Within r2SCAN meta-GGA, oxygen vacancy in amorphous aluminum–tin–zinc oxide (Al:Sn:Zn atomic ratio 1:2:4) (site average) (remark: a learned potential made the glass; not checked against measurements; the RPA puts such levels lower in energy) is found to have a (2+/0) charge transition level below the CBM of 0.06 eV, an energy separation E_C − E_T for the +2/0 transition, each charge state having made any downhill hop of -0.05 eV and an E_CBM − E(+2/0) with both charge states at the same site of 0.14 eV.
Within HSE06 (relaxed in HSE06), interstitial O in amorphous In-Ga oxide (In:Ga = 1:1) (at a site where it rests at charge 0 as a peroxide ion, with O bonded to Ga at 1.94 Å, In at 2.27 Å, and O bonded to Ga at 1.89 Å, Ga at 2.07 Å) (remark: a learned potential made the glass; not checked against measurements, and a related check on crystals missed; one site in one model) is found to have a (0/−) charge transition level below the CBM of 0.17 eV, a (−/2−) charge transition level below the CBM of 1.15 eV, a (0/2−) charge transition level above the VBM of 2.00 eV, a (0/−) charge transition level above the VBM of 2.49 eV and a (−/2−) charge transition level above the VBM of 1.51 eV.
low-density a-InGaZnO4 (5.53 g/cm³) with interstitial O (at a site where it rests at charge 0 as a peroxide ion, with O bonded to Ga at 1.86 Å, and O bonded to Zn at 2.12 Å, Zn at 2.14 Å, In at 2.22 Å) was studied in HISS (remark: a learned potential made the glass; not checked against measurements, and a related check on crystals missed; a single hole may be bound too weakly; one site in one model), where its (0/−) charge transition level below the CBM equals 1.15 eV and its (0/−) charge transition level above the VBM equals 2.41 eV.
Within HISS, interstitial O in amorphous In-Ga-Zn oxide (In:Ga:Zn = 5:1:3) (at a site where it rests at charge 0 as a peroxide ion, with O bonded to Zn at 2.03 Å, In at 2.18 Å, In at 2.65 Å, and O bonded to In at 2.10 Å, In at 2.16 Å) (remark: a learned potential made the glass; not checked against measurements, and a related check on crystals missed; a single hole may be bound too weakly; one site in one model) is found to have a (0/−) charge transition level below the CBM of 0.96 eV.
O_i in a-Ga-Zn-O (Ga:Zn = 1:1) (site whose relaxed q = 0 state is a peroxy group, bonds in Å: first O to Ga 1.93 and Zn 2.02, second O to Zn 1.96 and 1.96) was studied in HISS (remark: a learned potential made the glass; not checked against measurements, and a related check on crystals missed; one site in one model; may include the glass's own relaxation), where its (0/2−) charge transition level below the CBM equals 1.80 eV and its (0/2−) charge transition level above the VBM equals 2.27 eV.
Within DD-RSH-CAM, Mo on Hf's site in monoclinic HfO2 (P21/c) (remark: less sure for a partly filled d or f shell; a charge may not be stable) is found to have a (−/4−) charge transition level below the CBM of 0.26 eV.
Within HSE06 (relaxed in HSE06), oxygen vacancy in amorphous In–Hf–O (In:Hf = 5:1) (site average) (remark: a learned potential made the glass; not checked against measurements; the RPA puts such levels lower in energy; leaves out sites that trap nothing, so probably too deep for the whole film; some of its traps are shallow in r2SCAN, and may ionise in a larger cell) is found to have a (2+/0) charge transition level below the CBM of -0.40 eV and an energy separation E_C − E_T for the +2/0 transition, each charge state having made any downhill hop of -0.55 eV.
Within HSE06 hybrid DFT, substitutional N at the O site in a-InGaZnO with In:Ga:Zn = 4:1:1 (O site originally coordinated by three In atoms at 2.04, 2.09 and 2.12 Å) (remark: a learned potential made the glass; not checked against measurements, and a related check on crystals missed; the RPA puts such levels lower in energy; one site in one model) is found to have a (+/−) charge transition level below the CBM of 0.16 eV.
Within HSE06 hybrid DFT, O_i in a-In-Ga-Zn-O (In:Ga:Zn = 3:1:1) (where, in charge state 0, a peroxide bond joins an O lying 1.99 Å from Zn and 2.18 Å from In to an O lying 2.15, 2.24 and 2.64 Å from three In atoms) (remark: a learned potential made the glass; not checked against measurements, and a related check on crystals missed; a single hole may be bound too weakly; one site in one model; includes a lasting rearrangement of the glass) is found to have a (−/2−) charge transition level below the CBM of 1.02 eV and a (−/2−) charge transition level above the VBM of 1.17 eV.
Within DD-PBE0, interstitial H in amorphous In-Ti oxide (In:Ti = 5:1) (mean over samples) (remark: a learned potential made the glass; not checked against measurements; single trapped electrons weren't searched, and may be lower in hybrids) is found to have a (+1/-1) transition level below the conduction band minimum (most stable site for each charge state, hydride only for charge -1) of -0.61 eV and a (+1/-1) charge transition level below the conduction band minimum, between the most stable site of each charge state of -0.21 eV.
Within DD-PBE0, an interstitially incorporated O2 molecule in amorphous indium-gallium oxide (In:Ga molar ratio of 1:5) (void-adjacent site whose q = 0 configuration is triplet O2 with neither O metal-bound) (remark: a learned potential made the glass; not checked against measurements, and a related check on crystals missed; one site in one model) is found to have a (0/2−) charge transition level below the CBM of 1.41 eV, a (0/−) charge transition level below the CBM of 1.69 eV and a (−/2−) charge transition level below the CBM of 1.13 eV.
O_i in a-In-Zn-O (In:Zn = 5:1) (site whose q = 0 optimized structure is a peroxide, cation distances 2.26 and 2.33 Å (both In) for one O, 2.06 Å (Zn), 2.29 Å (In) and 2.36 Å (In) for the other) was studied in HSE06 (relaxed in HSE06) (remark: a learned potential made the glass; not checked against measurements, and a related check on crystals missed; one site in one model; a lower form of another sort isn't counted), where its (0/−) charge transition level below the CBM equals 0.12 eV and its (0/−) charge transition level above the VBM equals 1.72 eV.
oxygen vacancy in amorphous In–Ga–O (In:Ga = 3:1) (structure 6, 180 atoms per cell) was studied in r2SCAN meta-GGA (remark: a learned potential made the glass; not checked against measurements; the RPA puts such levels lower in energy), where its (+2/0) charge transition level below the conduction band minimum, between the most stable site of each charge state equals -0.50 eV.
O_i in a-Ga-Zn-O (Ga:Zn = 5:1) (peroxide site (stable at charge 0), O(1) coordinated by Ga 1.89 Å, O(2) by Ga 1.93 Å and Ga 1.96 Å) was studied in HSE06 hybrid DFT (remark: a learned potential made the glass; not checked against measurements, and a related check on crystals missed; the RPA puts such levels lower in energy; one site in one model), where its (0/2−) charge transition level below the CBM equals 1.47 eV.
substitutional N at the O site in a-InGaZnO with In:Ga:Zn = 2:3:1 (O site with d(O–Ga) = 1.98 Å and d(O–In) = 2.14, 2.20, 2.28 Å in the defect-free cell) was studied in r2SCAN meta-GGA (remark: a learned potential made the glass; not checked against measurements, and a related check on crystals missed; a single hole may be bound too weakly; one site in one model), where its (+/0) charge transition level below the CBM equals -0.25 eV and its (+/0) charge transition level above the VBM equals 1.60 eV.
Within DD-PBE0, F on O's site in amorphous In-Ga-Zn oxide (In:Ga:Zn = 1:4:1) (at an O site originally bonded to Ga at 1.81 Å, Ga at 1.93 Å, Ga at 1.94 Å) (remark: a learned potential made the glass; not checked against measurements; one site in one model; one of its charges may have a lower form; the ion has left its site, so it's more like an interstitial near a neutral vacancy) is found to have a (+/−) charge transition level below the CBM of -0.05 eV.
K_i in orthorhombic MoO3 was studied in HSE06 hybrid DFT (remark: a lower state may be missing; the host's gap is unsure; this method missed its lab check), where its (+/0) charge transition level below the CBM equals 0.30 eV.
Within HSE06 hybrid DFT, oxygen vacancy in amorphous indium–gallium–zinc oxide (In:Ga:Zn atomic ratio 2:1:2) (site average) (remark: a learned potential made the glass; not checked against measurements; the RPA puts such levels lower in energy; leaves out sites that trap nothing, so probably too deep for the whole film; some of its traps are shallow in r2SCAN, and may ionise in a larger cell) is found to have a (2+/0) charge transition level below the CBM of -0.36 eV.
Si_i in zeta-Nb2O5 was studied in DD-RSH-CAM (remark: a lower state may be missing; a less sure level; this method missed its lab check), where its (4+/3+) charge transition level below the CBM equals 1.09 eV and its (3+/2+) charge transition level below the CBM equals 0.19 eV.
Within HSE06 hybrid DFT, Ti on Zr's site in HfZrO4 (Cmmm) (remark: less sure for a partly filled d or f shell; a charge may not be stable; the carriers may be the host's own; the host's gap may be too narrow; this method missed its lab check) is found to have a (−/2−) charge transition level below the CBM of 0.22 eV.
N_O in amorphous Ga-Zn oxide (Ga:Zn = 2:1) (original local environment of the O site: 2 Ga at 1.94 and 2.13 Å, 2 Zn at 1.97 and 1.98 Å) was studied in DD-PBE0 (remark: a learned potential made the glass; not checked against measurements, and a related check on crystals missed; a single hole may be bound too weakly; one site in one model; includes a lasting rearrangement of the glass), where its (+/0) charge transition level below the CBM equals 1.88 eV and its (+/0) charge transition level above the VBM equals 2.55 eV.
Within DD-PBE0, an H at an O vacancy site in amorphous In Sn oxide with In and Sn in the atomic ratio 1:1 (site average) (remark: a learned potential made the glass; not checked against measurements; some of its traps are shallow in r2SCAN, and may ionise in a larger cell; leaves out sites that trap nothing; at some sites another trap is over 1 eV lower) is found to have a (+/−) charge transition level below the CBM of -0.54 eV and an energy separation E_C − E_T for the +1/-1 transition, each charge state having made any downhill hop of -0.92 eV.
H_i in a-In-Ga-Sn-O (In:Ga:Sn = 4:1:1) (structure 6, 155 atoms per cell) was studied in HSE06 hybrid DFT (remark: a learned potential made the glass; not checked against measurements; the RPA puts such levels lower in energy), where its (+1/-1) transition level below the conduction band minimum (most stable site for each charge state, hydride only for charge -1) equals -1.42 eV and its (+1/-1) charge transition level below the conduction band minimum, between the most stable site of each charge state equals -0.80 eV.
Within HISS, a-SnO2 with interstitial H (site average) (remark: a learned potential made the glass; not checked against measurements) is found to have a depth of the (+1/-1) level below the conduction band edge with only the hydride included in charge state -1 of -1.19 eV.
an O vacancy in amorphous In-Ga oxide (In:Ga = 1:2) (mean over 4 sites with 2 In + 2 Ga around the O site) was studied in HSE06 hybrid DFT (remark: a learned potential made the glass; not checked against measurements; the RPA puts such levels lower in energy; some of its traps are shallow in r2SCAN, and may ionise in a larger cell), where its (2+/0) charge transition level below the CBM equals -0.35 eV and its energy separation E_C − E_T for the +2/0 transition, each charge state having made any downhill hop equals -0.29 eV.
Within HISS, H_i in a-In-Mg-O (In:Mg = 5:1) (site average) (remark: a learned potential made the glass; not checked against measurements) is found to have a depth of the (+1/-1) level below the conduction band edge with only the hydride included in charge state -1 of -0.96 eV.
Within DD-RSH-CAM, Cl on Se's site in α-GeSe (Pnma) (remark: a charge may not be stable; this method missed its lab check) is found to have a (+/−) charge transition level below the CBM of 0.06 eV.
Within HSE06 hybrid DFT, interstitial Al in trigonal Te (P3121) (remark: an unsure finite-size correction; a lower state may be missing; spin-orbit coupling matters here, and is left out; a charge may not be stable; this method missed its lab check) is found to have a (+/0) charge transition level below the CBM of 0.15 eV, a (0/−) charge transition level above the VBM of 0.51 eV and a (0/−) charge transition level below the CBM of 0.10 eV.
Within HSE06 hybrid DFT, H_O in tetragonal BaTiO3 (P4mm, No. 99) (Wyckoff 1b site, 2-fold coordinated by Ti, mean neighbour distance 2.05 Å) (remark: the perfect host is probably unstable at 0 K; the host's gap is unsure; this method missed its lab check) is found to have a (+/0) charge transition level below the CBM of 0.23 eV.
oxygen vacancy in amorphous In–Zn–O (In:Zn = 2:1) (site average) was studied in HISS (remark: a learned potential made the glass; not checked against measurements; some of its traps are shallow in r2SCAN, and may ionise in a larger cell; leaves out sites that trap nothing; at some sites another trap is over 1 eV lower), where its (2+/0) charge transition level below the CBM equals -0.28 eV and its energy separation E_C − E_T for the +2/0 transition, each charge state having made any downhill hop equals -0.43 eV.
Zr_As in monoclinic As2Te3 (at the 4i position with 6 Te nearest neighbours at 2.87 Å on average) was studied in HSE06 hybrid DFT (remark: spin-orbit coupling matters here, and is left out; less sure for a partly filled d or f shell; a charge may not be stable; this method missed its lab check), where its (+/3−) charge transition level below the CBM equals 0.06 eV.
Within r2SCAN+rVV10 with spin–orbit coupling, C on N's site beside a vacancy of N in free-standing monolayer h-BN (remark: the conduction band edge is a weakly bound state; such values missed their lab check) is found to have a (+/0) charge transition level below the CBM of 5.09 eV and a (0/−) charge transition level below the CBM of 1.01 eV.